Calculated properties

Q: What does HSE06-D3//r2SCAN+rVV10 give for SiMe3(OMe) adsorbed on amorphous Al2O3 with 7.2 OH per nm² (adsorbed without dissociation, 0.90/nm²) (remark: not checked against measurements; one small patch, and a learned potential made the glass; the surface is metastable, as it has a lower form)?
A: The adsorption energy, defined as E(adsorbate/surface) − E(surface) − E(free adsorbate) is -1.17 eV.

Task: estimate the r2SCAN+rVV10 result for COS adsorbed on bare monoclinic HfO2(-111) (coverage 0.76 per nm², intact) (remark: not checked against measurements).
Answer: adsorption energy, defined as E(adsorbate/surface) − E(surface) − E(free adsorbate) -1.44 eV

Task: estimate the ωB97M-V//r2SCAN+rVV10 result for Si(nPr)Cl3 adsorbed on α-cristobalite SiO2(101) with 4.9 single silanols per nm² (coverage 0.61 per nm², intact) (remark: the same calculation in r2SCAN+rVV10 missed its lab check).
Answer: adsorption energy, defined as E(adsorbate/surface) − E(surface) − E(free adsorbate) -0.65 eV

Task: estimate the rev-vdW-DF2 result for Zn(C₂H₅)F on Mo(110) (remark: this method missed its lab check; some starts fell apart, so it may be short-lived).
Answer: energy of adsorption (negative = exothermic) -1.83 eV and reaction energy to form it from solid zinc and gaseous CH₄, HF and H₂ -0.06 eV

Task: estimate the r2SCAN+rVV10 result for adsorbed SiH₃(NiPr₂) on 4H-SiC(0001):OH with every surface Si site bearing one OH (adsorbed without dissociation, 1.02/nm²) (remark: not checked against measurements; an idealized termination).
Answer: adsorption energy, defined as E(adsorbate/surface) − E(surface) − E(free adsorbate) -0.55 eV

Task: estimate the RPBE-D3//r2SCAN+rVV10 result for NH₂/H/Si₀.₅Ge₀.₅(100)-(2×1) with 1 ML H, i.e. one H per surface dimer atom (adsorbed without dissociation, 0.82/nm²) (remark: not checked against measurements; one random arrangement of the alloy; a bond of the surface opens).
Answer: adsorption energy, defined as E(adsorbate/surface) − E(surface) − E(free adsorbate) -1.86 eV

Task: estimate the ωB97M-V//r2SCAN+rVV10 result for H₂S adsorbate on a bare β-Si₃N₄(0001) slab (adsorbed without dissociation, 0.67/nm²) (remark: not checked against measurements; the surface is metastable, as it has a lower form; at best metastable, as a reacted form is lower in r2SCAN+rVV10).
Answer: adsorption energy, defined as E(adsorbate/surface) − E(surface) − E(free adsorbate) -1.47 eV

Q: What does RPBE-D3//r2SCAN+rVV10 give for CF2 adsorbed on Si(100)-(2×1), with one F on each dimer atom (coverage 0.85 per nm², intact) (remark: not checked against measurements; at best metastable, as a reacted form is lower in r2SCAN+rVV10)?
A: The adsorption energy, defined as E(adsorbate/surface) − E(surface) − E(free adsorbate) is -0.15 eV.

Q: What does RPBE//rev-vdW-DF2 give for Ru(C2H5)Cp(CO)2 adsorbed on Ru(0001) precovered with 1.9 (Cp) per nm² (A = 1.59 nm²) (remark: the same calculation in rev-vdW-DF2 missed its lab check on clean surfaces)?
A: The energy of adsorption (negative = exothermic) is 0.17 eV and the weakening of adsorption relative to the clean surface (positive if weaker) is 0.52 eV.

Q: What does HSE06-D3//r2SCAN+rVV10 give for W(NtBu)2(NMe2)2 adsorbed on bare anatase TiO2(101) (adsorbed without dissociation, 0.52/nm²) (remark: not checked against measurements)?
A: The adsorption energy, defined as E(adsorbate/surface) − E(surface) − E(free adsorbate) is -2.37 eV.

Q: What does optB88-vdW//rev-vdW-DF2 give for CH₃(ad) on an Ir(111) slab preloaded with 1.9 C5H4Et groups per nm² (A = 1.61 nm²) (remark: the same calculation in rev-vdW-DF2 missed its lab check on clean surfaces)?
A: The energy of adsorption (negative = exothermic) is -2.13 eV.